Simulation summary

transition-state theory on HSE06-D3(BJ)//r2SCAN+rVV10 predicts that the reaction O-H* + HfCl4 → O-HfCl3* + HCl (first ligand exchange) on amorphous HfO2 with 6.7 OH per nm² (1.19 nm² cell) (remark: r2SCAN+rVV10 missed its lab check on barriers; one patch of a glass that a learned potential made; the products lie above the transition state) has a log10 of the rate constant in s⁻¹ from the adsorbed state at 100 °C of -2.3, a log10 of the rate constant in s⁻¹ from the adsorbed state at 200 °C of 0.7, a log10 of the rate constant in s⁻¹ from the adsorbed state at 300 °C of 2.7 and a log10 of the rate constant in s⁻¹ from the adsorbed state at 400 °C of 4.1.
transition-state theory on rev-vdW-DF2//r2SCAN+rVV10 predicts that the reaction O-H* + (O)2Zr(C5H5)(NMe2)* → (O)3Zr(C5H5)* + HNMe2 (later ligand exchange; following O-H* + ZrCp(NMe2)3 → O-Zr(C5H5)(NMe2)2* + HNMe2 and then O-H* + O-Zr(C5H5)(NMe2)2* → (O)2Zr(C5H5)(NMe2)* + HNMe2; the grafted Zr is bonded to two O of the surface) on amorphous SiO2 with 4.1 OH per nm² (1.45 nm² cell) (remark: r2SCAN+rVV10 missed its lab check on barriers; may be largely strain; one patch of a glass that a learned potential made) has a log10 of k in 1/s for the activated step at a temperature of 100 °C of 11.7, a log10 of k in 1/s for the activated step at a temperature of 200 °C of 11.9, a log10 of k in 1/s for the activated step at a temperature of 300 °C of 12.0 and a log10 of k in 1/s for the activated step at a temperature of 400 °C of 12.1.
transition-state theory on ωB97M-V//r2SCAN+rVV10 predicts that the reaction Si-H* + HfCl4 → Si-Cl* + HfHCl3 (ligand's swap with surface hydrogen) on Si(100)-(2×1):H, one H per surface dimer atom (slab model with a 1.18 nm² lateral cell) (remark: not checked against measurements; the products lie above the transition state) has a log10 of the rate constant in s⁻¹ from the adsorbed state at 300 °C of 1.4 and a log10 of the rate constant in s⁻¹ from the adsorbed state at 400 °C of 3.0.
transition-state theory on HSE06-D3(BJ)//r2SCAN+rVV10 predicts that the reaction SiH3* → SiH* + H2(g) (elimination from an adsorbed fragment; the group's H leaves with one of its own H atoms) at two bonded surface atoms (Ge-SiH3 and Ge-H) on otherwise H-terminated Si(110) (slab model with a 1.25 nm² lateral cell) (remark: not checked against measurements) has a log10 of k in 1/s for the activated step at a temperature of 400 °C of -2.1, a log10 of k in 1/s for the activated step at a temperature of 600 °C of 1.5, a log10 of k in 1/s for the activated step at a temperature of 800 °C of 3.7 and a log10 of k in 1/s for the activated step at a temperature of 1000 °C of 5.3.
transition-state theory on r2SCAN+rVV10 gives the reaction Cl* + H* → HCl(g) (recombinative desorption; both atoms leave one Ge atom) with both atoms from the first of two neighbouring top atoms that aren't dimerised (GeH-Cl and SnH-H) on otherwise H-covered Ge(001)-2×1 (2.56 nm² cell) (remark: this method missed its lab check on barriers) a log10 of k in 1/s for the activated step at a temperature of 300 °C of -2.4, a log10 of k in 1/s for the activated step at a temperature of 400 °C of 0.0 and a log10 of k in 1/s for the activated step at a temperature of 500 °C of 1.8.
transition-state theory on HSE06-D3(BJ)//r2SCAN+rVV10 with a ωB97M-V cluster correction predicts that the etch step (*N)2(*NH)SiF + HF(g) + NH3(g) → (*N)(*NH)SiF2 + *NH + NH3(g) (HF breaking the Si-N back bond (to *N), with NH3 as the proton's relay) on (0001) face of beta-Si3N4 carrying 6.0 OH and 6.0 NH groups per square nanometer (simulation box with 1.50 nm² in-plane area) (remark: r2SCAN+rVV10 missed its lab check on barriers; the products lie above the transition state; the surface is metastable, as it has a lower form) has a log10 of the rate constant in s⁻¹ for reaction from the adsorbed state at 25 °C of -5.9, a log10 of the rate constant in s⁻¹ for reaction from the adsorbed state at 250 °C of 2.0 and a log10 of the rate constant in s⁻¹ for reaction from the adsorbed state at 600 °C of 6.3.
transition-state theory on RPBE//r2SCAN+rVV10 predicts that the reaction SiH3* → SiH2* + H* (decomposition of an adsorbed fragment; the group's H moves to a surface C atom that is two bonds from its site) at two neighbouring top atoms (C-SiH3 and bare C) on 4H-SiC (000-1) surface with the remaining sites H-covered (slab model with a 0.98 nm² lateral cell) (remark: r2SCAN+rVV10 missed its lab check on barriers) has a log10 of k in 1/s for the activated step at a temperature of 1100 °C of 10.5, a log10 of k in 1/s for the activated step at a temperature of 1350 °C of 10.9 and a log10 of k in 1/s for the activated step at a temperature of 1600 °C of 11.1.
transition-state theory on rev-vdW-DF2//r2SCAN+rVV10 predicts that the reaction SiCl2(g) + H* → SiHCl2* (insertion in a surface bond) at a surface Si atom on strained Si0.75Ge0.25(001)-(2×1):H, lattice-matched in plane to Si (strain −1.0%) (slab model with a 2.36 nm² lateral cell) (remark: not checked against measurements; one random arrangement of the alloy) has a log10 of the rate constant in s⁻¹ from the adsorbed state at 800 °C of 9.2 and a log10 of the rate constant in s⁻¹ from the adsorbed state at 1000 °C of 9.7.